Calculated properties

Co (space group Fm-3m), (001) surface, 7.0 Å film
functional: PBE
net magnetization: 1.74 μ_B/atom

orthorhombic Ca₂Sn(001), d_slab = 19.2 Å
functional: PBE
computed bandgap energy: 0.00 eV
measured: bulk Ca2Sn (PbCl2 type, Pnma): band gap = 0.9 eV

orthorhombic Ga₂AlN₃(010) (space group Imm2, orthorhombic), d_slab = 9.5 Å
functional: PBE
ionization potential (IP): 5.83 eV

orthorhombic BaCO₃ (space group Pnma, orthorhombic)
functional: PBE+D3(BJ)
computed direct gap E_g,dir: 4.447 eV

tetragonal ThRu₂Ge₂(100) (space group I4/mmm, tetragonal), d_slab = 8.5 Å
functional: LDA
remark: doubtful: it includes the strain energy of another functional's geometry
surface energy per unit area: 2.12 J/m^2

monoclinic ScInN₂ (space group P2/m, monoclinic), C incorporated on the N sublattice (site 3 of 4), 1 out of 12
functional: r2SCAN0
remark: doubtful: the moment doesn't fit the electron count, so bands are partly filled on this k-mesh
computed largest energy gap near the Fermi level: 1.888 eV
computed occupied-unoccupied gap: 0.000 eV
net spin magnetization integrated over the cell: 0.750 Bohr magnetons
largest atomic spin magnetic moment: 0.256 Bohr magnetons

tetragonal HfZrCN (space group P4/mmm, tetragonal)
functional: SevenNet-0 (machine-learned potential)
incompressibility: 252 GPa

rhombohedral Mg₂Pt₃O₈(0001) (space group R3̄m, rhombohedral), d_slab = 4.8 Å
functional: HSE06@PBE
computed direct gap E_g,dir: 3.413 eV